| crystal | space group | method | result |
|---|---|---|---|
| ScPt7 | Fm-3m | DFT (LDA) | V/N 15 Å³/atom |
| Ca₆S₅Se | P6̄2m, #189 | HSEsol | calculated electronic band gap 3.5 eV |